DFT results

formula & space group & case & theory & result \\
\hline
tellurium (Te) & Pm$\bar{3}$m, No. 221 & -1% biaxial strain parallel to (001) & DFT (PBE) & density of electronic states g(E) within roughly 0.2 eV on either side of the Fermi level 0.562 states/eV per atom; mean magnitude of the group velocity on the Fermi surface 15.59 10⁵ m/s; strain-induced change in total energy 2.431 meV atom⁻¹; half-trace of the in-plane stress tensor (compression negative) -1.262 GPa \\
PtInAl$_{2}$ & P$\bar{3}$m1, No. 164 & - & DFT (PBE) & density of electronic states g(E) within roughly 0.2 eV on either side of the Fermi level 0.322 states/eV per atom; mean magnitude of the group velocity on the Fermi surface 9.265 10⁵ m/s \\